rev-vdW-DF2 gives LiBiO2 [P21/m] a Hill-averaged shear modulus GH of 27.40 GPa, a Hill Young's modulus EH of 68.69 GPa, a Poisson's ratio from the Hill-averaged bulk and shear moduli of 0.253, an aggregate compressional wave velocity VP of 3.442 km/s and a polycrystalline transverse sound velocity of 1.979 km/s. PET-OMat-S (machine-learned potential) predicts that Ti4WC2N3 [R3m] has a Hill-averaged shear modulus GH of 152.4 GPa, a Hill Young's modulus EH of 383.5 GPa, an elastic tensor component C11 of 449.0 GPa, an elastic tensor component C12 of 140.3 GPa, an elastic tensor component C13 of 190.0 GPa and an elastic tensor component C33 of 445.1 GPa.